Calculations on an O atom (bonded to 2 In and 2 Zn at 1.96 to 2.33 Å) in a-InGaZnO$_4$ model prepared by cooling at 3 K/ps (melt-quench model no. 3, without defects) with r2SCAN with semicore states (remark: such values missed their lab check; a learned potential made the glass; the sign means little, as η is near 1) yield a ¹⁷O QCC (C_Q) of -2.24 MHz.
Calculations on an O atom (bonded to 4 Ga; 2.47 Å from the defect) at interstitial H (charge -1; as H on metal; nearest metals Ga at 1.6 Å, Ga at 2.8 Å, Ga at 2.9 Å, Ga at 3.0 Å and Ga at 3.2 Å) in Ga$_2$O$_3$ in the amorphous phase with HSE06 on r2SCAN geometries (remark: such values missed their lab check; a learned potential made the glass; usually not the lowest form at this charge) yield a ¹⁷O QCC (C_Q) of 4.06 MHz.
With HSE06 on r2SCAN geometries, we obtain for an O atom (bonded to 1 In and 2 Ga at 1.87 to 2.09 Å) in amorphous In-Ga-Zn oxide (In:Ga:Zn = 4:2:3) (defect-free, quenched sample 4) (remark: such values missed their lab check; a learned potential made the glass) a ¹⁷O QCC (C_Q) of 4.63 MHz.
Calculations on an O atom (bonded to 2 Ga and 1 Zn at 1.82 to 2.13 Å) in amorphous In-Ga-Zn oxide (In:Ga:Zn = 1:3:2) (defect-free, quenched sample 1) with DFT (r2SCAN) (remark: such values missed their lab check; a learned potential made the glass) yield a ¹⁷O QCC (C_Q) of 4.83 MHz and a quadrupolar asymmetry parameter η$_Q$ of 0.70.
Calculations on an O atom (bonded to 1 In and 3 Ga at 1.85 to 2.36 Å) in non-crystalline In–Ga–Zn oxide with [In]:[Ga]:[Zn] = 2:2:1 (melt-quench model no. 5, without defects) with LAK on r2SCAN geometries (remark: such values missed their lab check; a learned potential made the glass) yield a ¹⁷O QCC (C_Q) of 2.82 MHz.
With DFT (r2SCAN), we obtain for an O atom (bonded to 3 In and 1 Ga; 3.72 Å from the defect) at interstitial H (charge -1; as a hydroxyl; nearest metals In at 2.5 Å, In at 2.7 Å, In at 2.7 Å, In at 2.7 Å and In at 2.8 Å) in amorphous In-Ga mixed oxide with a molar In-to-Ga ratio of 3:1 (remark: such values missed their lab check; a learned potential made the glass; it may ionize in a larger cell; metals trap two of the electrons, and in HSE06 such forms are almost never as stable as charge +1) a ¹⁷O QCC (C_Q) of 2.47 MHz and a quadrupolar asymmetry parameter η$_Q$ of 0.36.
With HSE06 on r2SCAN geometries, we obtain for an O atom (bonded to 1 In and 2 Zn; 2.98 Å from the defect) at interstitial H (charge +1; as a hydroxyl; nearest metals Zn at 2.5 Å, Zn at 2.5 Å, Zn at 2.6 Å, Zn at 2.7 Å and Ga at 3.2 Å) in amorphous In-Ga-Zn oxide (In:Ga:Zn = 1:1:4) (remark: such values missed their lab check; a learned potential made the glass) a ¹⁷O QCC (C_Q) of -3.48 MHz.
With LAK on r2SCAN geometries, we obtain for an O atom (bonded to 1 In, 1 Ga and 2 Zn at 1.97 to 2.19 Å) in non-crystalline In–Ga–Zn oxide with [In]:[Ga]:[Zn] = 2:1:2 (melt-quench model no. 3, without defects) (remark: such values missed their lab check; a learned potential made the glass) a ¹⁷O QCC (C_Q) of 3.50 MHz.
Calculations on an O atom (bonded to 3 In and 1 Zn; 2.96 Å from the defect) at interstitial H (charge -1; as H on metal; nearest metals Ga at 1.9 Å, In at 2.0 Å, Zn at 2.5 Å, In at 3.0 Å and In at 3.1 Å) in non-crystalline In–Ga–Zn oxide with [In]:[Ga]:[Zn] = 2:1:1 with HSE06 on r2SCAN geometries (remark: such values missed their lab check; a learned potential made the glass; usually not the lowest form at this charge) yield a ¹⁷O QCC (C_Q) of 1.93 MHz.
With HSE06 on r2SCAN geometries, we obtain for an O atom (bonded to 3 Ga; 3.21 Å from the defect) at interstitial H (charge -1; as a hydroxyl; nearest metals Ga at 2.4 Å, In at 2.6 Å, In at 2.6 Å, Ga at 2.8 Å and In at 2.9 Å) in amorphous In-Ga mixed oxide with a molar In-to-Ga ratio of 2:1 (remark: such values missed their lab check; a learned potential made the glass; metals trap two of the electrons, and in HSE06 such forms are almost never as stable as charge +1) a ¹⁷O QCC (C_Q) of 6.29 MHz.
With LAK on r2SCAN geometries, we obtain for an O atom (bonded to 3 In and 1 Ga; 3.04 Å from the defect) at an O vacancy (charge 0; the missing O was bonded to 4 In; nearest metals In at 1.7 Å, In at 2.3 Å, In at 2.6 Å, In at 2.7 Å and Ga at 3.4 Å) in amorphous In-Ga-Zn oxide (In:Ga:Zn = 10:1:1) (remark: such values missed their lab check; a learned potential made the glass; it may ionize in a larger cell) a ¹⁷O QCC (C_Q) of -2.83 MHz.
Calculations on an O atom (bonded to 4 In at 2.14 to 2.22 Å) in non-crystalline In–Ga–Zn oxide with [In]:[Ga]:[Zn] = 3:1:2 (melt-quench model no. 7, without defects) with LAK on r2SCAN geometries (remark: such values missed their lab check; a learned potential made the glass) yield a ¹⁷O QCC (C_Q) of -1.86 MHz.
With LAK on r2SCAN geometries, we obtain for an O atom (bonded to 4 In at 2.12 to 2.63 Å) in amorphous In-Zn oxide (In:Zn = 1:3) (defect-free, quenched sample 3) (remark: such values missed their lab check; a learned potential made the glass; the sign means little, as η is near 1) a ¹⁷O QCC (C_Q) of 3.10 MHz.
With LAK on r2SCAN geometries, we obtain for an O atom (bonded to 1 In, 1 Ga and 2 Zn at 1.96 to 2.28 Å) in non-crystalline In–Ga–Zn oxide with [In]:[Ga]:[Zn] = 1:1:2 (melt-quench model no. 6, without defects) (remark: such values missed their lab check; a learned potential made the glass) a ¹⁷O QCC (C_Q) of -2.54 MHz.
Calculations on an O atom (bonded to 3 Ga; to 4 Ga without the defect; 2.27 Å from the defect) at an O vacancy holding one H (charge +1; as H on metal; the missing O was bonded to 3 Ga; nearest metals Ga at 2.0 Å, Ga at 2.4 Å, Ga at 2.5 Å, Ga at 3.1 Å and Zn at 3.5 Å) in amorphous Ga-Zn mixed oxide with a molar Ga-to-Zn ratio of 5:1 with DFT (r2SCAN) (remark: such values missed their lab check; a learned potential made the glass) yield a ¹⁷O QCC (C_Q) of 5.24 MHz and a quadrupolar asymmetry parameter η$_Q$ of 0.14.
Calculations on an O atom (bonded to 4 In; 3.32 Å from the defect) at an O vacancy (charge 0; the missing O was bonded to 4 In; nearest metals In at 2.0 Å, In at 2.1 Å, In at 2.3 Å, In at 2.4 Å and In at 3.5 Å) in amorphous In-Zn mixed oxide with a molar In-to-Zn ratio of 5:1 with HSE06 on r2SCAN geometries (remark: such values missed their lab check; a learned potential made the glass; it may ionize in a larger cell) yield a ¹⁷O QCC (C_Q) of 3.02 MHz.
Calculations on an O atom (bonded to 3 In and 1 Zn at 2.14 to 2.41 Å) in amorphous In-Zn oxide (In:Zn = 1:1) (defect-free, quenched sample 3) with LAK on r2SCAN geometries (remark: such values missed their lab check; a learned potential made the glass) yield a ¹⁷O QCC (C_Q) of 3.57 MHz.
Calculations on an O atom (bonded to 3 In and 1 Zn; 2.74 Å from the defect) at an O vacancy holding one H (charge +1; as H on metal; the missing O was bonded to 2 In, 1 Ga and 1 Zn; nearest metals In at 2.1 Å, Ga at 2.1 Å, In at 2.2 Å, Zn at 2.4 Å and Zn at 3.4 Å) in non-crystalline In–Ga–Zn oxide with [In]:[Ga]:[Zn] = 4:1:1 with HSE06 on r2SCAN geometries (remark: such values missed their lab check; a learned potential made the glass) yield a ¹⁷O QCC (C_Q) of 1.73 MHz.